Calculated properties

Calculations on the reaction CH3OH* → CH3* + OH* on Rh(111) precovered with 6.0 CO per nm² (1.01 nm² cell) with RPBE//rev-vdW-DF2 (remark: not checked against measurements) yield a reaction energy for separately adsorbed reactants and products of 0.46 eV.

Calculations on a pair of neutral Kr and Hg atoms in vacuum (lowest electronic state found, head-on collision, by centre-of-mass energy) with scalar-relativistic r2SCAN (remark: not checked against measurements) yield a closest-approach distance at 1 eV of 2.569 Å, a closest-approach distance at 3 eV of 2.220 Å, a closest-approach distance at 10 eV of 1.844 Å, a closest-approach distance at 30 eV of 1.530 Å, a closest-approach distance at 100 eV of 1.216 Å and a closest-approach distance at 300 eV of 0.962 Å.